With LDA, we obtain for the Cd1 Mg1 Te4 Zn2(010) surface (Cm) (thickness t = 11.0 Å) a calculated minimum direct band gap of 1.658 eV.

With WC, we obtain for a neutral Li interstitial defect in zinc orthosilicate (I4̄2d) (calculated in a cell of 28 atoms) a calculated largest energy gap near the Fermi level of 2.697 eV and a calculated energy separation between the highest filled and lowest empty states of 0.000 eV. Experimentally, undoped Zn2SiO4 (willemite, R-3) has a band gap of 5.4 eV.

With PET-OMat-S+D3(BJ) (machine-learned potential), we obtain for a neutral Se vacancy (next to 3 Hf) in HfZrSe4 (P-3m1) (24-atom cell, from the pure elements) an E_form of 3.7 eV.

Calculations on Ag3 Ga3 Ta2 (P4̄m2) with LDA yield a mean atomic volume of 16 Å3/atom.

Calculations on a nanosheet of Ga2 In2 S1 Se1 Te2 with rSCAN (remark: doubtful) yield an EA of 3.8 eV.

With PBE, we obtain for a neutral O vacancy (site 2 of 8) in Ge2 O8 Si1 Sn1 (P1) (36-atom supercell, referenced to the pure elements) (remark: doubtful: it includes the strain energy of another functional's geometry) an E_form of 2.5 eV.

With PBE+U, we obtain for the rutile vanadium(IV) oxide(001) surface (thickness t = 5.6 Å) an EA of 4.9 eV.

With LDA, we obtain for the niobium monophosphide(110) surface (I4₁md) (thickness t = 8.2 Å) a surface energy σ of 2.6 J m-2.